[GGA-PBEsol] GaP with a thickness of 1.5 µm and a doping concentration of 5 × 10¹⁵ cm⁻³: excess energy over the binary phases = 0.0 meV/atom
[GGA-PBEsol] Ga4As3Sb under +1% strain: excess energy over the binary phases = 25.4 meV/atom
[GGA-PBEsol] BN (4H polytype, thickness 10 µm, dopant density 1E+16 cm-3): excess energy over the binary phases = 6.9 meV/atom
[GGA-PBEsol] 11 µm of 3C-SiC, doped to 7e15 cm⁻³: excess energy over the binary phases = 0.0 meV/atom